First-principles data

Within MACE-MPA-0+D3(BJ) (machine-learned potential), TiSnS₄ [No. 156] is found to have a shear modulus (Hill average) of 25.81 GPa, a Young's modulus (Hill average) of 65.16 GPa, an elastic constant C11 of 139.7 GPa, an elastic constant C12 of 39.61 GPa, an elastic constant C13 of 14.45 GPa and an elastic constant C33 of 51.90 GPa. Within HSE, MgCoO₂ [No. 31] (remark: not the ground state) is found to have a net magnetic moment of 0.75 μB/atom. K₂ClBr [No. 166] (-2% biaxial strain parallel to (0001)) was studied in GGA-PBEsol, where its mean in-plane stress, positive in tension equals -0.504 GPa. Within MACE-MPA-0 (machine-learned potential), LaCr₂BO₆ [No. 155] (shear strain of +2.25% between the [11̄00] and [0001] directions) is found to have an energy relative to the unstrained cell of 0.575 meV/atom and a shear stress of 0.744 GPa. Within PBE+D3, CdBiO₂Cl [No. 11] (remark: doubtful) is found to have a hole mass (harmonic mean over directions) of 1.464 m_e. Sr₂MnVO₆ [No. 25] (at the lattice parameters of Ba₂MnVO₆) was studied in GGA-PBEsol, where its net magnetic moment equals 0.35 μB/atom. A 2D form of molybdenum ditelluride was studied in LDA, where its ionization energy equals 5.15 eV. SbPN₂Cl₄ [No. 8] (at the lattice parameters of BiPN₂Cl₄) was studied in PBE+D3(BJ), where its calculated band gap equals 2.43 eV. Within PBE+U, NaPtFeO3 [Fddd] is found to have a volume of 11.8 Å³/atom. disodium oxide [No. 224] was studied in GGA-PBEsol, where its lowest optical phonon at the zone centre (negative if imaginary) equals -30.51 cm⁻¹. Within CHGNet 0.3.0 (machine-learned potential), HfTa3 [Cmmm] (-3% uniaxial strain along [001]) is found to have a volume of 19.2 Å³/atom. NaBeAs [No. 194] (P63mc symmetry prior to optimization) was studied in AM05, where its energy relative to the P63/mmc structure equals -0.04 meV/atom.